DFT results

Crystal, Symmetry, Functional, Result
orthorhombic BaPtZn4 intermetallic, "Pmma, orthorhombic", r2SCAN meta-GGA, V/N 21 Å³/atom
monoclinic cesium strontium vanadium oxide Cs2SrV2O7, "C2/c, monoclinic", r²SCAN shifted to the HSE06 gap, absorption threshold for vertical transitions at α = 1 μm⁻¹ 5.26 eV; theoretical absorption onset energy minus bandgap 0.12 eV; absorption threshold for vertical transitions at α = 10 μm⁻¹ 5.36 eV; absorption coefficient at 589 nm from direct transitions 0.00 per μm; theoretical maximum power conversion efficiency of a 0.5 μm thick solar cell from direct absorption 0.0 %
rhombohedral La2Ir3Ga intermetallic, "R-3m, rhombohedral", r2SCAN meta-GGA, avg. Im ε_inter for λ from 800 to 2500 nm 37
Sr3IO6, R-3, r2SCAN meta-GGA, average Bader volume of Sr 17.9 Å^3; average Bader volume of I 11.2 Å^3; average Bader volume of O 17.1 Å^3